{"formula": "tetragonal europium orthoniobate", "sg": "I41/a", "xc": "DFT (r2SCAN)", "closest Nb–O contact distance [Å]": 1.87, "closest Eu–O contact distance [Å]": 2.40}
{"formula": "monoclinic Cu(CO)(HSO4)", "sg": "P21/c", "xc": "r2SCAN+rVV10", "closest H–O contact distance [Å]": 1.00, "closest C–O contact distance [Å]": 1.14, "closest S–O contact distance [Å]": 1.46, "closest Cu–C contact distance [Å]": 1.76}